DFT results

1. (10$\bar{1}$1) hexagonal Ti$_{3}$SnN$_{2}$ surface (P6$_{3}$/mmc, #194): r²SCAN surface energy 1.39 J/m2
2. (100) cubic Mg$_{17}$Hg$_{12}$ surface (I$\bar{4}$3m, #217): r²SCAN surface energy 0.58 J/m2
3. ($\bar{1}$11) triclinic Cs$_{6}$TlPb$_{5}$Br$_{18}$ surface (P$\bar{1}$, #2): r2SCAN+rVV10 (remark: perhaps lowered by a distortion) surface energy 0.27 J/m2
4. (100) orthorhombic CsNO$_{3}$ surface (Pnma, #62): r2SCAN+rVV10 surface energy 0.27 J/m2